Computed values

According to r²SCAN+rVV10, a full inhibitor layer of (dimethylamino)dimethyl(octyl)silane (bound by SiMe2(nOct)(NMe2) → SiC12H28N* + ½ H2) on clean Ru(0001) (1.57 nm² slab cell, inhibitor loading 1.9 molecules/nm²) (remark: a molecule has in effect broken) has a vdW surface coverage fraction of 0.95, a largest opening diameter of 1.7 Å and an average layer height above the surface, taken at the molecules' uppermost atoms of 9.3 Å. At the r²SCAN+rVV10 level, an inhibitor layer of aniline (bound by aniline → C6H6N* + ½ H2) on bare Rh(111) (0.99 nm² cell, 1.0 molecules per nm²) shows a vdW surface coverage fraction of 0.39, a largest opening diameter of 4.9 Å and an average layer height above the surface, taken at the molecules' uppermost atoms of 2.7 Å. At the r²SCAN+rVV10 level, an inhibitor layer of trimethoxy(propyl)silane (bound by Si(nPr)(OMe)3 → SiC6H15O3* + ½ H2) on bare TaN(100) (cubic, distorted) (1.54 nm² slab cell, inhibitor loading 0.6 molecules/nm²) (remark: its electronic state is in doubt) shows a vdW surface coverage fraction of 0.38, a largest opening diameter of 7.3 Å and an average layer height above the surface, taken at the molecules' uppermost atoms of 3.7 Å. At the r²SCAN+rVV10 level, an inhibitor layer of diethyl disulfide (bound by Et2S2 → 2 C2H5S*) on clean Cu(111) (1.48 nm² slab cell, inhibitor loading 0.7 molecules/nm²) shows a vdW surface coverage fraction of 0.30, a largest opening diameter of 7.5 Å and an average layer height above the surface, taken at the molecules' uppermost atoms of 4.2 Å. At the r²SCAN+rVV10 level, an inhibitor layer of octylphosphonic acid (bound by OctPO3H2 → PC8H18O3* + ½ H2) on bare TiN(100) surface (1.78 nm² slab cell, inhibitor loading 0.6 molecules/nm²) (remark: its electronic state is in doubt) shows a vdW surface coverage fraction of 0.34, a largest opening diameter of 8.6 Å and an average layer height above the surface, taken at the molecules' uppermost atoms of 4.4 Å. At the r²SCAN+rVV10 level, an inhibitor layer of (dimethylamino)trimethylsilane (bound by SiMe3(NMe2) → SiC5H14N* + ½ H2) on bare tetragonal W2N(001), β-Mo2N-type (1.46 nm² slab cell, inhibitor loading 0.7 molecules/nm²) (remark: the slab has a lower form) shows a vdW surface coverage fraction of 0.30, a largest opening diameter of 9.5 Å and an average layer height above the surface, taken at the molecules' uppermost atoms of 5.0 Å. At the r²SCAN+rVV10 level, an inhibitor layer of iodoethane (bound by EtI → C2H5* + I*) on bare Mo(110) (1.54 nm² cell, 0.7 molecules per nm²) shows a vdW surface coverage fraction of 0.20, a largest opening diameter of 9.3 Å and an average layer height above the surface, taken at the molecules' uppermost atoms of 3.2 Å. According to r²SCAN+rVV10, an inhibitor layer of bis(dimethylamino)dimethylsilane (bound by SiMe2(NMe2)2 + H* → SiC4H12N* + C2H7N) on amorphous MoO3 with 4.1 OH per nm² (a model of molybdenum's native oxide) (1.46 nm² cell, 0.7 molecules per nm²) (remark: one patch of a glass that a learned potential made; this layer may not form) has a vdW surface coverage fraction of 0.27, a largest opening diameter of 7.5 Å and an average layer height above the surface, taken at the molecules' uppermost atoms of 3.0 Å.